First-principles data

| Formula | Space group | Case | Theory | Result |
|---|---|---|---|---|
| In2GeTe | #122 | temperature: 300 | Boltzmann equation in PET-MAD, on a structure that the potential relaxed and DFT didn't | off-diagonal fraction κOD/κL at 300 K (phonon Boltzmann transport, MLFF) 1.65 %; relative weight of the four-phonon channel in the scattering of phonons that carry heat, from MLIP-based Boltzmann transport at 300 K 24.2 %; phonon mean free path at 50% cumulative lattice thermal conductivity at 300 K (BTE, machine-learning potential) 94.9 nm; a-axis lattice thermal conductivity at 300 K (BTE, machine-learned potential) 4.93 W/mK; κL along b at 300 K (BTE, MLIP) 4.93 W/mK; lattice thermal conductivity κL in the c direction at 300 K from the phonon BTE with a machine learning interatomic potential 4.42 W/mK |
| CsBiMnCl6 | #149 | - | HSE06 | computed minimum direct band gap 4.76 eV; computed SOC-corrected band gap 3.64 eV |